Relaxed structures from a DFT study of Ti on W's site in free-standing monolayer WS2 (2H) under 2% biaxial tension

They can include metastable forms and reference structures, such as a clean host or a free molecule. Learned potentials proposed many of the starting structures, and made any amorphous part.

A slab (S72TiW35, charge +2), relaxed in r2SCAN+rVV10:
108
Lattice="19.4003 0 0 -9.7001 16.8011 0 0 0 19" pbc="T T F"
S -1.622 4.719 7.945
S 4.801 15.843 7.946
S -0.009 1.919 7.992
S 3.233 1.867 7.965
S 6.47 1.867 7.961
S 9.702 1.867 7.959
S 12.935 1.865 7.959
S 16.19 1.852 7.977
S 1.623 4.699 7.963
S 4.85 4.669 7.962
S 8.084 4.665 7.962
S 11.319 4.664 7.961
S 14.55 4.662 7.959
S -3.237 7.475 7.959
S -0.001 7.484 7.957
S 3.234 7.477 7.956
S 6.467 7.466 7.963
S 9.701 7.464 7.961
S 12.932 7.462 7.958
S -4.845 10.26 7.96
S -1.617 10.268 7.957
S 1.612 10.268 7.959
S 4.84 10.259 7.955
S 8.079 10.263 7.962
S 11.316 10.263 7.962
S -6.449 13.049 7.964
S 6.44 13.043 7.962
S -3.223 13.06 7.956
S -0.003 13.063 7.957
S 3.216 13.057 7.957
S 9.699 13.065 7.965
S -8.046 15.844 7.97
S 8.032 15.846 7.992
S -4.826 15.858 7.965
S -1.609 15.864 7.96
S 1.607 15.864 7.959
W 6.486 0.002 9.5
W 9.696 0.003 9.5
W 1.626 2.837 9.5
W 4.843 2.8 9.5
W 8.087 2.794 9.5
W 11.321 2.799 9.5
W 14.557 2.793 9.5
W -1.606 2.884 9.5
W -3.238 5.611 9.5
W -0.006 5.626 9.5
W 3.241 5.616 9.5
W 6.472 5.603 9.5
W 9.696 5.6 9.5
W 12.936 5.594 9.5
W -1.617 8.404 9.5
W 1.621 8.409 9.5
W 4.841 8.403 9.5
W 8.084 8.392 9.5
W 11.32 8.399 9.5
W 14.542 8.399 9.5
W -3.225 11.2 9.5
W -0.008 11.202 9.5
W 3.229 11.189 9.5
W 6.454 11.184 9.5
W 9.694 11.203 9.5
W 12.94 11.181 9.5
W -8.064 13.984 9.5
W -4.836 13.99 9.5
W -1.612 13.991 9.5
W 1.61 13.998 9.5
W 4.823 13.989 9.5
W 8.055 13.972 9.5
W 6.399 16.747 9.5
Ti -9.658 16.773 9.5
W -6.443 16.79 9.5
W 3.221 16.796 9.5
S -0.009 1.919 11.008
S 3.233 1.867 11.035
S 6.47 1.867 11.039
S 9.702 1.867 11.042
S 12.936 1.865 11.041
S 16.19 1.852 11.023
S 1.623 4.699 11.037
S 4.85 4.669 11.039
S 8.084 4.665 11.039
S 11.319 4.664 11.04
S 14.55 4.662 11.041
S -3.237 7.474 11.041
S -0.001 7.484 11.043
S 3.234 7.477 11.044
S 6.467 7.466 11.038
S 9.7 7.464 11.039
S 12.932 7.462 11.042
S -4.845 10.26 11.04
S -1.617 10.268 11.043
S 1.612 10.268 11.04
S 4.84 10.259 11.045
S 8.079 10.263 11.039
S 11.316 10.263 11.039
S -6.449 13.049 11.036
S 6.44 13.043 11.038
S -3.223 13.06 11.044
S -0.002 13.063 11.043
S 3.216 13.057 11.043
S 9.699 13.066 11.035
S -8.047 15.844 11.03
S 8.032 15.846 11.007
S -4.827 15.858 11.035
S -1.609 15.864 11.04
S 1.607 15.864 11.042
S -1.622 4.719 11.055
S 4.802 15.843 11.054

A slab (S72TiW35, charge +1, net moment 1 μB), relaxed in r2SCAN+rVV10:
108
Lattice="19.4003 0 0 -9.7001 16.8011 0 0 0 19" pbc="T T F"
S 0.006 1.911 7.988
S 3.222 1.86 7.975
S 6.471 1.868 7.959
S 9.701 1.866 7.957
S 12.93 1.867 7.959
S 16.174 1.868 7.97
S -1.623 4.704 7.96
S 1.624 4.712 7.952
S 4.854 4.666 7.96
S 8.084 4.666 7.958
S 11.317 4.667 7.959
S 14.548 4.668 7.961
S -3.234 7.479 7.955
S 0.001 7.484 7.956
S 3.236 7.477 7.957
S 6.469 7.466 7.957
S 9.701 7.464 7.958
S 12.933 7.466 7.958
S -4.839 10.258 7.955
S -1.613 10.268 7.956
S 1.615 10.269 7.955
S 4.843 10.259 7.957
S 8.082 10.262 7.96
S 11.32 10.262 7.961
S -6.44 13.043 7.962
S 6.445 13.046 7.964
S -3.216 13.057 7.956
S 0.002 13.062 7.955
S 3.218 13.057 7.954
S 9.705 13.066 7.967
S -8.038 15.848 7.987
S -4.807 15.847 7.952
S 8.045 15.845 7.978
S -1.606 15.863 7.957
S 1.608 15.863 7.957
S 4.82 15.854 7.963
W 6.484 -0.002 9.5
W 9.702 -0.001 9.5
W 12.914 0.001 9.5
W -1.624 2.849 9.5
W 4.847 2.795 9.5
W 8.086 2.799 9.5
W 11.315 2.798 9.5
W 14.556 2.796 9.5
W 1.614 2.87 9.5
W -3.241 5.618 9.5
W 0.003 5.624 9.5
W 3.242 5.615 9.5
W 6.468 5.601 9.5
W 9.702 5.599 9.5
W 12.931 5.603 9.5
W -4.846 8.401 9.5
W -1.618 8.409 9.5
W 1.618 8.409 9.5
W 4.853 8.399 9.5
W 8.083 8.398 9.5
W 11.317 8.395 9.5
W -6.452 11.183 9.5
W -3.226 11.193 9.5
W 0.003 11.2 9.5
W 3.226 11.197 9.5
W 6.457 11.181 9.5
W 9.702 11.203 9.5
W -8.053 13.971 9.5
W -4.825 13.988 9.5
W -1.607 13.995 9.5
W 1.61 13.993 9.5
W 4.829 13.986 9.5
W 8.057 13.986 9.5
W -6.409 16.76 9.5
W 6.437 16.776 9.5
Ti 9.69 16.791 9.5
S 0.006 1.911 11.012
S 3.222 1.86 11.025
S 6.471 1.867 11.041
S 9.701 1.866 11.043
S 12.93 1.866 11.04
S 16.174 1.868 11.03
S -1.623 4.704 11.04
S 1.624 4.712 11.048
S 4.854 4.666 11.04
S 8.084 4.666 11.042
S 11.317 4.667 11.041
S 14.548 4.668 11.039
S -3.234 7.479 11.045
S 0.001 7.484 11.044
S 3.236 7.477 11.043
S 6.469 7.466 11.043
S 9.701 7.464 11.042
S 12.933 7.466 11.042
S -4.839 10.258 11.045
S -1.613 10.268 11.044
S 1.615 10.269 11.045
S 4.843 10.259 11.043
S 8.082 10.262 11.04
S 11.32 10.262 11.039
S -6.44 13.043 11.038
S 6.445 13.046 11.036
S -3.216 13.057 11.044
S 0.002 13.062 11.045
S 3.218 13.057 11.046
S 9.705 13.066 11.033
S -8.038 15.848 11.013
S -4.807 15.847 11.047
S 8.045 15.845 11.022
S -1.606 15.863 11.043
S 1.608 15.863 11.043
S 4.819 15.854 11.037

A slab (S72TiW35, charge +1, net moment 3 μB), relaxed in r2SCAN+rVV10:
108
Lattice="19.4003 0 0 -9.7001 16.8011 0 0 0 19" pbc="T T F"
S 0 1.906 7.973
S 3.228 1.862 7.972
S 6.471 1.868 7.959
S 9.701 1.867 7.955
S 12.93 1.868 7.957
S 16.173 1.863 7.971
S -1.622 4.702 7.951
S 1.623 4.701 7.952
S 4.855 4.669 7.958
S 8.084 4.666 7.958
S 11.316 4.667 7.958
S 14.547 4.669 7.957
S -3.235 7.475 7.956
S 0.001 7.479 7.957
S 3.236 7.475 7.957
S 6.468 7.466 7.956
S 9.701 7.465 7.958
S 12.933 7.466 7.955
S -4.843 10.26 7.956
S -1.614 10.268 7.954
S 1.614 10.268 7.954
S 4.844 10.26 7.957
S 8.084 10.261 7.958
S 11.317 10.262 7.958
S -6.438 13.044 7.951
S 6.439 13.044 7.951
S -3.222 13.06 7.957
S 0 13.063 7.954
S 3.222 13.06 7.957
S 9.701 13.073 7.972
S -8.048 15.846 7.973
S 8.049 15.847 7.974
S -4.816 15.854 7.952
S -1.608 15.864 7.957
S 1.608 15.864 7.956
S 4.816 15.854 7.95
Ti 0.002 -0.001 9.5
W 6.482 0 9.501
W 9.7 0 9.5
W 12.919 0 9.5
W 4.848 2.798 9.501
W 8.088 2.798 9.5
W 11.313 2.799 9.5
W 14.552 2.798 9.5
W -1.616 2.859 9.5
W 1.617 2.858 9.501
W -3.241 5.611 9.5
W 0 5.615 9.5
W 3.243 5.611 9.501
W 6.469 5.604 9.501
W 9.7 5.599 9.5
W 12.933 5.603 9.5
W -1.617 8.408 9.5
W 1.618 8.408 9.5
W 4.851 8.399 9.501
W 8.081 8.396 9.5
W 11.32 8.396 9.5
W 14.549 8.399 9.5
W -6.46 11.186 9.5
W -3.226 11.195 9.5
W 0 11.2 9.5
W 3.227 11.195 9.5
W 6.461 11.187 9.5
W 9.7 11.202 9.5
W -8.032 13.971 9.501
W -4.836 13.992 9.501
W -1.608 13.996 9.5
W 1.609 13.997 9.5
W 4.837 13.992 9.5
W 8.033 13.97 9.5
W -6.416 16.771 9.501
W 6.415 16.77 9.5
S -0.001 1.906 11.027
S 3.228 1.863 11.03
S 6.472 1.868 11.043
S 9.701 1.867 11.045
S 12.93 1.868 11.042
S 16.173 1.863 11.028
S -1.623 4.702 11.05
S 1.623 4.701 11.049
S 4.855 4.669 11.043
S 8.085 4.666 11.042
S 11.317 4.666 11.042
S 14.547 4.668 11.042
S -3.235 7.475 11.044
S 0 7.479 11.044
S 3.236 7.475 11.044
S 6.468 7.466 11.046
S 9.701 7.465 11.042
S 12.933 7.465 11.045
S -4.843 10.26 11.044
S -1.614 10.268 11.046
S 1.614 10.268 11.046
S 4.844 10.26 11.044
S 8.084 10.262 11.043
S 11.317 10.262 11.043
S -6.438 13.043 11.05
S 6.439 13.044 11.049
S -3.221 13.06 11.044
S 0.001 13.063 11.046
S 3.222 13.06 11.043
S 9.701 13.073 11.029
S -8.048 15.846 11.028
S 8.048 15.847 11.027
S -4.816 15.854 11.049
S -1.607 15.864 11.044
S 1.609 15.864 11.044
S 4.816 15.854 11.049

A slab (S72TiW35), relaxed in r2SCAN+rVV10:
108
Lattice="19.4003 0 0 -9.7001 16.8011 0 0 0 19" pbc="T T F"
S 0.001 1.917 7.984
S 3.231 1.864 7.966
S 6.471 1.867 7.96
S 9.701 1.868 7.959
S 12.931 1.867 7.96
S 16.173 1.864 7.967
S -1.622 4.706 7.959
S 1.624 4.706 7.96
S 4.853 4.67 7.96
S 8.085 4.667 7.959
S 11.317 4.667 7.959
S 14.549 4.67 7.96
S -3.234 7.48 7.956
S 0.001 7.488 7.955
S 3.236 7.479 7.956
S 6.469 7.467 7.959
S 9.701 7.466 7.959
S 12.934 7.467 7.959
S -4.839 10.26 7.956
S -1.612 10.27 7.956
S 1.614 10.27 7.956
S 4.841 10.26 7.956
S 8.083 10.264 7.96
S 11.32 10.264 7.96
S -6.435 13.043 7.96
S 6.437 13.043 7.96
S -3.214 13.057 7.955
S 0.001 13.064 7.956
S 3.216 13.057 7.955
S 9.701 13.072 7.967
S -8.039 15.843 7.984
S 8.041 15.843 7.985
S -4.813 15.853 7.96
S -1.604 15.863 7.956
S 1.606 15.863 7.956
S 4.814 15.853 7.96
Ti 0.001 0 9.495
W 9.701 -0.001 9.501
W -1.616 2.845 9.497
W 1.619 2.844 9.497
W 4.847 2.798 9.499
W 8.086 2.801 9.501
W 11.317 2.801 9.501
W 14.556 2.797 9.499
W -3.24 5.62 9.499
W 0.001 5.63 9.499
W 3.242 5.62 9.499
W 6.469 5.601 9.501
W 9.701 5.6 9.501
W 12.934 5.601 9.501
W -4.848 8.401 9.501
W -1.616 8.41 9.5
W 1.618 8.41 9.5
W 4.85 8.401 9.5
W 8.084 8.399 9.501
W 11.318 8.399 9.501
W -6.453 11.184 9.5
W -3.224 11.196 9.501
W 0.001 11.201 9.501
W 3.226 11.196 9.5
W 6.455 11.184 9.499
W 9.701 11.205 9.499
W -8.045 13.978 9.497
W -4.823 13.986 9.499
W -1.608 13.996 9.501
W 1.61 13.996 9.501
W 4.825 13.986 9.499
W 8.048 13.978 9.497
W -6.427 16.781 9.497
W -3.212 16.798 9.5
W 3.214 16.798 9.5
W 6.429 16.78 9.497
S 0.001 1.915 11.007
S 3.229 1.864 11.029
S 6.47 1.867 11.039
S 9.701 1.868 11.043
S 12.933 1.867 11.039
S 16.174 1.863 11.028
S -1.621 4.705 11.037
S 1.623 4.704 11.037
S 4.852 4.669 11.039
S 8.085 4.667 11.042
S 11.318 4.667 11.042
S 14.551 4.669 11.039
S -3.234 7.479 11.044
S 0.001 7.487 11.045
S 3.236 7.479 11.044
S 6.469 7.467 11.042
S 9.701 7.467 11.042
S 12.934 7.467 11.042
S -4.84 10.26 11.045
S -1.612 10.269 11.045
S 1.615 10.269 11.045
S 4.842 10.26 11.044
S 8.083 10.266 11.039
S 11.319 10.266 11.039
S -6.436 13.044 11.038
S 6.438 13.044 11.037
S -3.216 13.058 11.045
S 0.001 13.064 11.045
S 3.218 13.058 11.045
S 9.701 13.074 11.029
S -8.04 15.843 11.008
S 8.043 15.844 11.008
S -4.814 15.854 11.037
S -1.605 15.863 11.045
S 1.607 15.863 11.044
S 4.816 15.854 11.037

A slab (S72TiW35, net moment 2 μB), relaxed in r2SCAN+rVV10:
108
Lattice="19.4003 0 0 -9.7001 16.8011 0 0 0 19" pbc="T T F"
S 1.619 4.707 7.949
S -4.815 15.849 7.95
S 0.004 1.904 7.978
S 3.22 1.859 7.976
S 6.468 1.867 7.959
S 9.7 1.865 7.958
S 12.929 1.865 7.959
S 16.171 1.868 7.967
S -1.624 4.695 7.956
S 4.851 4.666 7.959
S 8.082 4.665 7.959
S 11.315 4.666 7.959
S 14.548 4.667 7.961
S -3.236 7.476 7.956
S -0.001 7.48 7.957
S 3.234 7.476 7.957
S 6.467 7.467 7.957
S 9.7 7.465 7.958
S 12.931 7.465 7.958
S -4.844 10.26 7.955
S -1.616 10.267 7.956
S 1.614 10.269 7.956
S 4.843 10.262 7.957
S 8.08 10.263 7.959
S 11.317 10.264 7.961
S -6.449 13.048 7.957
S -3.223 13.059 7.957
S 0 13.063 7.956
S 3.221 13.06 7.956
S 6.448 13.051 7.961
S 9.703 13.066 7.964
S 8.045 15.846 7.969
S -8.047 15.852 7.976
S -1.609 15.863 7.958
S 1.609 15.863 7.958
S 4.824 15.857 7.961
W 12.918 -0.002 9.501
W -1.63 2.842 9.501
W 4.846 2.797 9.5
W 8.084 2.797 9.5
W 11.315 2.799 9.501
W 14.55 2.796 9.501
W 1.61 2.868 9.5
W -3.239 5.615 9.501
W -0.001 5.618 9.5
W 3.238 5.611 9.5
W 6.465 5.602 9.5
W 9.699 5.599 9.5
W 12.931 5.601 9.501
W -4.851 8.4 9.5
W -1.619 8.406 9.5
W 1.616 8.409 9.5
W 4.849 8.401 9.5
W 8.083 8.399 9.5
W 11.316 8.397 9.5
W -6.456 11.188 9.5
W -3.23 11.195 9.5
W -0.001 11.199 9.501
W 3.227 11.197 9.501
W 6.457 11.187 9.501
W 9.697 11.201 9.5
W -8.062 13.971 9.5
W -4.835 13.99 9.5
W -1.61 13.995 9.501
W 1.611 13.995 9.501
W 4.831 13.989 9.501
W 8.061 13.989 9.501
W -6.413 16.76 9.5
W -3.222 16.799 9.5
W 0 16.799 9.501
W 6.442 16.78 9.501
Ti 9.69 16.79 9.5
S 0.004 1.904 11.023
S 3.22 1.859 11.024
S 6.467 1.867 11.042
S 9.7 1.866 11.043
S 12.929 1.865 11.043
S 16.171 1.868 11.035
S -1.624 4.695 11.045
S 4.851 4.666 11.041
S 8.082 4.666 11.041
S 11.315 4.667 11.042
S 14.548 4.667 11.041
S -3.236 7.476 11.045
S -0.001 7.48 11.043
S 3.234 7.475 11.043
S 6.467 7.467 11.043
S 9.699 7.465 11.042
S 12.931 7.466 11.043
S -4.844 10.26 11.045
S -1.616 10.267 11.044
S 1.613 10.269 11.045
S 4.843 10.262 11.044
S 8.08 10.263 11.042
S 11.317 10.264 11.04
S -6.449 13.048 11.043
S -3.223 13.059 11.044
S 0 13.063 11.045
S 3.221 13.059 11.046
S 6.448 13.051 11.04
S 9.703 13.066 11.037
S 8.045 15.846 11.033
S -8.047 15.853 11.024
S -1.61 15.863 11.043
S 1.609 15.863 11.044
S 4.824 15.856 11.042
S 1.619 4.707 11.051
S -4.815 15.849 11.051

A slab (S72TiW35, charge +1, net moment 1 μB), relaxed in HSE06:
108
Lattice="19.3326 0 0 -9.6663 16.7425 0 0 0 19" pbc="T T F"
S 0 1.908 7.993
S 3.213 1.862 7.979
S 6.45 1.862 7.962
S 9.666 1.861 7.961
S 12.883 1.862 7.962
S 16.121 1.862 7.978
S -1.618 4.698 7.955
S 1.619 4.698 7.955
S 4.838 4.653 7.964
S 8.056 4.651 7.962
S 11.277 4.651 7.962
S 14.495 4.653 7.964
S 6.447 7.44 7.961
S 9.666 7.438 7.962
S 12.886 7.44 7.96
S -3.225 7.453 7.96
S 0 7.458 7.961
S 3.226 7.453 7.96
S -4.824 10.222 7.959
S -1.608 10.233 7.959
S 1.609 10.233 7.959
S 4.825 10.223 7.959
S 8.053 10.226 7.963
S 11.28 10.226 7.963
S -6.414 12.995 7.964
S -3.205 13.012 7.959
S 0 13.017 7.958
S 3.205 13.012 7.959
S 6.415 12.996 7.964
S 9.667 13.022 7.973
S -8.011 15.79 7.989
S -4.792 15.795 7.958
S -1.601 15.809 7.961
S 1.601 15.809 7.961
S 4.793 15.795 7.958
S 8.013 15.791 7.989
Ti 0.001 -0.001 9.5
W 6.463 0.002 9.5
W 9.667 0 9.5
W 12.871 0.002 9.5
W 4.832 2.788 9.5
W 8.058 2.79 9.5
W 11.275 2.79 9.5
W 14.501 2.787 9.5
W -1.619 2.865 9.5
W 1.619 2.866 9.5
W -3.231 5.598 9.5
W 0 5.603 9.5
W 3.231 5.598 9.5
W 6.447 5.584 9.5
W 9.666 5.58 9.5
W 12.886 5.584 9.5
W -4.834 8.37 9.5
W -1.613 8.381 9.5
W 1.613 8.381 9.5
W 4.834 8.37 9.5
W 8.056 8.368 9.5
W 11.277 8.368 9.5
W -6.432 11.142 9.5
W 6.433 11.143 9.5
W -3.215 11.156 9.5
W 0 11.161 9.5
W 3.215 11.156 9.5
W 9.667 11.163 9.5
W -8.016 13.923 9.5
W -4.809 13.939 9.5
W -1.602 13.947 9.5
W 1.602 13.947 9.5
W 4.81 13.939 9.5
W 8.017 13.923 9.5
W -6.391 16.705 9.5
W 6.392 16.705 9.5
S 0 1.908 11.007
S 3.213 1.862 11.022
S 6.45 1.862 11.038
S 9.666 1.861 11.039
S 12.883 1.862 11.038
S 16.12 1.862 11.022
S -1.618 4.698 11.045
S 1.619 4.698 11.045
S 4.838 4.653 11.036
S 8.056 4.651 11.038
S 11.277 4.651 11.038
S 14.495 4.653 11.036
S 6.447 7.44 11.039
S 9.666 7.438 11.038
S 12.886 7.44 11.039
S -3.225 7.453 11.04
S 0 7.459 11.039
S 3.225 7.453 11.04
S -4.824 10.222 11.041
S -1.608 10.233 11.041
S 1.609 10.233 11.041
S 4.824 10.223 11.041
S 8.053 10.226 11.037
S 11.28 10.226 11.037
S -6.414 12.995 11.036
S -3.205 13.012 11.04
S 0 13.017 11.041
S 3.205 13.012 11.041
S 6.415 12.996 11.036
S 9.667 13.022 11.027
S -8.011 15.79 11.012
S -4.792 15.795 11.042
S -1.601 15.809 11.039
S 1.601 15.809 11.039
S 4.793 15.795 11.041
S 8.012 15.791 11.011

A slab (S72TiW35, charge +1, net moment 3 μB), relaxed in HSE06:
108
Lattice="19.3326 0 0 -9.6663 16.7425 0 0 0 19" pbc="T T F"
S 0 1.901 7.979
S 3.217 1.857 7.977
S 6.45 1.863 7.961
S 9.667 1.861 7.959
S 12.884 1.863 7.963
S 16.116 1.857 7.979
S -1.617 4.69 7.953
S 1.617 4.69 7.952
S 4.838 4.654 7.961
S 8.057 4.651 7.962
S 11.277 4.651 7.962
S 14.495 4.653 7.962
S -3.225 7.45 7.961
S 3.225 7.45 7.96
S 6.446 7.44 7.959
S 9.667 7.439 7.962
S 12.887 7.44 7.959
S 0 7.455 7.961
S -4.827 10.224 7.961
S -1.608 10.233 7.958
S 1.609 10.233 7.959
S 4.827 10.225 7.96
S 8.055 10.226 7.961
S 11.278 10.226 7.961
S -6.413 12.997 7.952
S -3.21 13.015 7.961
S 0 13.019 7.959
S 3.21 13.015 7.962
S 6.413 12.997 7.953
S 9.667 13.028 7.978
S -8.02 15.791 7.979
S -4.796 15.797 7.952
S -1.601 15.81 7.96
S 1.602 15.81 7.961
S 4.796 15.798 7.954
S 8.019 15.792 7.981
Ti 0.001 -0.001 9.5
W 6.459 0.001 9.499
W 9.666 0.002 9.5
W 12.874 0.001 9.501
W 4.835 2.791 9.499
W 8.059 2.79 9.499
W 11.274 2.79 9.5
W 14.498 2.791 9.501
W -1.612 2.859 9.5
W 1.613 2.859 9.499
W -3.23 5.593 9.5
W 0 5.598 9.499
W 3.23 5.593 9.499
W 6.446 5.584 9.499
W 9.666 5.581 9.499
W 12.887 5.584 9.5
W -1.612 8.379 9.5
W 1.613 8.379 9.499
W 4.835 8.37 9.499
W 8.053 8.368 9.499
W 11.28 8.368 9.5
W 14.498 8.37 9.5
W -6.437 11.149 9.5
W 6.438 11.149 9.5
W -3.215 11.156 9.5
W 0 11.161 9.5
W 3.216 11.156 9.5
W 9.667 11.16 9.5
W -7.996 13.916 9.499
W -4.818 13.943 9.499
W -1.603 13.949 9.5
W 1.603 13.949 9.5
W 4.819 13.944 9.501
W 7.997 13.916 9.5
W -6.384 16.709 9.499
W 6.384 16.709 9.501
S 0.001 1.902 11.019
S 3.217 1.857 11.02
S 6.449 1.863 11.037
S 9.666 1.862 11.04
S 12.883 1.863 11.039
S 16.116 1.857 11.023
S -1.616 4.69 11.047
S 1.617 4.69 11.046
S 4.838 4.653 11.037
S 8.056 4.651 11.037
S 11.276 4.651 11.037
S 14.495 4.654 11.038
S -3.225 7.45 11.039
S 3.225 7.45 11.038
S 6.446 7.44 11.039
S 9.666 7.44 11.037
S 12.887 7.44 11.04
S 0 7.455 11.038
S -4.827 10.224 11.039
S -1.608 10.233 11.041
S 1.609 10.233 11.041
S 4.827 10.224 11.039
S 8.055 10.225 11.038
S 11.278 10.226 11.038
S -6.413 12.997 11.047
S -3.21 13.015 11.038
S 0 13.019 11.041
S 3.21 13.014 11.039
S 6.413 12.997 11.047
S 9.667 13.028 11.021
S -8.019 15.792 11.02
S -4.796 15.798 11.046
S -1.602 15.81 11.039
S 1.602 15.81 11.04
S 4.796 15.798 11.048
S 8.02 15.791 11.02

A slab (S72TiW35, charge +1, net moment 1 μB), relaxed in HSE06:
108
Lattice="19.3326 0 0 -9.6663 16.7425 0 0 0 19" pbc="T T F"
S 0.004 1.91 7.989
S 3.219 1.851 7.978
S 6.449 1.863 7.964
S 9.667 1.863 7.961
S 12.883 1.861 7.963
S 16.111 1.86 7.973
S -1.619 4.69 7.964
S 1.616 4.695 7.958
S 4.837 4.654 7.962
S 8.056 4.651 7.962
S 11.275 4.652 7.962
S 14.496 4.655 7.963
S 6.445 7.441 7.961
S 9.667 7.44 7.962
S 12.887 7.439 7.961
S -3.225 7.453 7.959
S 0 7.461 7.959
S 3.225 7.451 7.961
S -4.824 10.223 7.96
S -1.608 10.233 7.959
S 1.607 10.234 7.959
S 4.825 10.224 7.961
S 8.054 10.226 7.962
S 11.277 10.226 7.964
S -6.407 12.992 7.955
S -3.207 13.013 7.961
S 0 13.019 7.959
S 3.205 13.012 7.959
S 6.408 12.995 7.958
S 9.673 13.029 7.979
S -8.014 15.788 7.993
S -4.788 15.795 7.955
S -1.599 15.809 7.96
S 1.599 15.809 7.96
S 4.795 15.799 7.964
S 8.014 15.784 7.989
Ti 0 0 9.5
W 6.464 -0.001 9.5
W 9.666 0.001 9.5
W 12.866 -0.001 9.5
W -1.616 2.839 9.5
W 4.831 2.791 9.5
W 8.06 2.791 9.5
W 11.275 2.792 9.5
W 14.501 2.79 9.5
W 1.606 2.855 9.5
W -3.233 5.601 9.5
W 0.001 5.608 9.5
W 3.233 5.595 9.5
W 6.446 5.583 9.5
W 9.666 5.581 9.5
W 12.886 5.582 9.5
W -4.834 8.371 9.5
W -1.612 8.38 9.5
W 1.611 8.381 9.5
W 4.834 8.371 9.5
W 8.054 8.369 9.5
W 11.279 8.367 9.5
W -6.433 11.145 9.5
W 6.437 11.145 9.5
W -3.215 11.155 9.5
W -0.001 11.162 9.5
W 3.213 11.156 9.5
W 9.665 11.163 9.5
W -7.993 13.908 9.5
W -4.813 13.941 9.5
W -1.602 13.949 9.5
W 1.603 13.948 9.5
W 4.81 13.938 9.5
W 7.996 13.924 9.5
W -6.375 16.711 9.5
W 6.399 16.722 9.5
S 0.004 1.91 11.011
S 3.219 1.851 11.021
S 6.449 1.863 11.036
S 9.667 1.863 11.04
S 12.883 1.861 11.037
S 16.111 1.86 11.027
S -1.619 4.69 11.036
S 1.617 4.695 11.042
S 4.837 4.654 11.038
S 8.056 4.651 11.038
S 11.275 4.652 11.038
S 14.496 4.655 11.037
S 6.445 7.44 11.039
S 9.667 7.44 11.038
S 12.887 7.439 11.04
S -3.225 7.453 11.041
S 0 7.461 11.041
S 3.225 7.451 11.039
S -4.824 10.223 11.04
S -1.608 10.233 11.041
S 1.607 10.234 11.041
S 4.825 10.224 11.039
S 8.054 10.226 11.038
S 11.277 10.226 11.036
S -6.407 12.992 11.045
S -3.207 13.013 11.039
S 0 13.019 11.041
S 3.205 13.012 11.041
S 6.408 12.995 11.042
S 9.673 13.029 11.021
S -8.014 15.788 11.007
S -4.788 15.795 11.045
S -1.599 15.809 11.04
S 1.599 15.809 11.041
S 4.795 15.799 11.036
S 8.014 15.784 11.011

A slab (S72TiW35), relaxed in HSE06:
108
Lattice="19.3326 0 0 -9.6663 16.7425 0 0 0 19" pbc="T T F"
S 0 1.914 7.998
S 3.217 1.857 7.973
S 6.447 1.86 7.964
S 9.667 1.862 7.962
S 12.886 1.86 7.965
S 16.118 1.856 7.974
S -1.617 4.692 7.965
S 1.617 4.69 7.965
S 4.835 4.653 7.964
S 8.056 4.651 7.962
S 11.277 4.651 7.963
S 14.498 4.652 7.965
S 6.446 7.44 7.963
S 9.666 7.44 7.963
S 12.887 7.44 7.963
S -3.224 7.453 7.96
S 0 7.462 7.959
S 3.224 7.453 7.96
S -4.824 10.224 7.96
S -1.608 10.233 7.96
S 1.608 10.233 7.96
S 4.824 10.224 7.96
S 8.054 10.229 7.965
S 11.278 10.229 7.965
S -6.413 12.996 7.966
S -3.205 13.012 7.959
S 0 13.018 7.96
S 3.205 13.012 7.96
S 6.413 12.996 7.966
S 9.667 13.029 7.974
S -8.009 15.785 7.998
S -4.796 15.798 7.965
S -1.6 15.808 7.96
S 1.6 15.808 7.96
S 4.794 15.797 7.966
S 8.008 15.785 7.999
Ti 0.003 -0.001 9.502
W 9.666 -0.001 9.5
W -1.612 2.839 9.501
W 1.614 2.836 9.501
W 4.829 2.788 9.5
W 8.057 2.791 9.499
W 11.276 2.791 9.5
W 14.504 2.788 9.5
W -3.231 5.601 9.5
W 0 5.612 9.5
W 3.231 5.601 9.5
W 6.446 5.581 9.499
W 9.666 5.581 9.499
W 12.887 5.581 9.5
W -4.832 8.372 9.5
W -1.611 8.38 9.5
W 1.611 8.38 9.5
W 4.832 8.372 9.5
W 8.056 8.37 9.5
W 11.277 8.369 9.5
W -6.431 11.144 9.5
W 6.431 11.144 9.5
W -3.214 11.157 9.5
W 0 11.162 9.5
W 3.214 11.157 9.5
W 9.666 11.166 9.501
W -8.017 13.926 9.502
W -4.806 13.937 9.5
W -1.603 13.947 9.5
W 1.603 13.947 9.5
W 4.806 13.936 9.501
W 8.016 13.927 9.502
W -6.402 16.722 9.501
W -3.201 16.739 9.5
W 3.201 16.74 9.5
W 6.401 16.719 9.501
S 0 1.915 11.005
S 3.217 1.857 11.029
S 6.447 1.861 11.035
S 9.666 1.862 11.037
S 12.886 1.861 11.035
S 16.117 1.857 11.028
S -1.617 4.692 11.036
S 1.618 4.691 11.035
S 4.835 4.653 11.035
S 8.056 4.651 11.037
S 11.277 4.651 11.037
S 14.498 4.653 11.036
S 6.445 7.44 11.037
S 9.666 7.44 11.037
S 12.887 7.44 11.037
S -3.224 7.453 11.04
S 0 7.462 11.041
S 3.224 7.453 11.039
S -4.824 10.224 11.04
S -1.608 10.233 11.04
S 1.608 10.233 11.04
S 4.824 10.223 11.04
S 8.054 10.229 11.036
S 11.279 10.229 11.036
S -6.412 12.996 11.036
S -3.204 13.011 11.041
S 0 13.018 11.04
S 3.204 13.011 11.041
S 6.412 12.996 11.036
S 9.666 13.028 11.029
S -8.008 15.785 11.006
S -4.795 15.798 11.036
S -1.6 15.808 11.04
S 1.6 15.808 11.04
S 4.794 15.797 11.036
S 8.008 15.785 11.005
